Crystal	Space group	System	Theory	Remark	Result
Y2AlGaO6	R-3	-	revPBE	-	harmonic mean of the directional hole effective masses 1.041 m₀
MgZnSe2	P63mc	(10-10) surface, 3.6 Å film	DFT-LDA	-	ionization energy 6.26 eV
NbSi3C4	P3m1	neutral silicon-on-niobium antisite, supercell size: 32 atoms, reference: pure elements	GGA-PBE	doubtful: it includes the strain energy of another functional's geometry	formation enthalpy -0.85 eV
zinc-blende GaP	F-43m	neutral Ga-on-P antisite, 32-atom cell	r²SCAN	doubtful: the moment doesn't fit the electron count, so bands are partly filled on this k-mesh	total magnetic moment per cell 0.889 μB; maximum site-projected spin moment 0.095 μB